[GAM] HgZnS2 [Cm], (010) surface, 7.9 Å film (remark: doubtful: it includes the strain energy of another functional's geometry): surface energy = 0.25 J/m^2
[PBEsol] RhSn2 [Fm-3m], (311) facet, slab thickness = 11.4 Å: density of states within about 0.2 eV of the Fermi energy = 0.486 states/eV per atom
[HISS] hexagonal yttrium disilicide: density of states within about 0.2 eV of the Fermi energy = 0.508 states/eV per atom, average Fermi velocity = 8.376 10⁵ m/s
[PBEsol] FrPbSb [C2/m], Bi incorporated on the Sb sublattice (Bi_Sb), sublattice concentration 1/12: density of states within about 0.4 eV of the Fermi energy = 0.225 states/eV per atom
[r2SCAN] trimanganese silicide (Mn3Si) [R-3m]: K_0 = 153 GPa
[PBEsol] Cu4I3Cl [P-42m], S incorporated on the I sublattice (S_I) (site 1 of 2), -1% biaxial strain in the (001) plane (indexed on the ordered cell), 16.7% S doping: length of lattice vector a = 5.733 Å, mean dopant–neighbour distance over the 4 closest atoms = 2.184 Å, relative change in mean atomic volume = -3.910 %
[PBEsol] CrCoPt2 [P4/mmm], Cu substituting for Co, 1 in 8 (remark: doubtful): density of states within about 0.4 eV of the Fermi energy = 1.011 states/eV per atom, spin polarisation in the vicinity of the Fermi level = 78.58 %, net magnetic moment of the simulation cell (spin only) = 10.89 μB, maximum atom-resolved spin moment = 2.652 μB
[LDA] KNaTeBr6 [P312], (11-20) facet, slab thickness = 14.7 Å: EA = 5.15 eV